Calculated properties

With r2SCAN, initial state alone, we obtain for Ti2Rh6B (Fm-3m, #225) (element: Rh) a mean initial-state estimate of the Rh 3d5/2 binding energy of 307.05 eV and a range of the initial-state estimates of Rh 3d5/2 over the sites of 0.00 eV.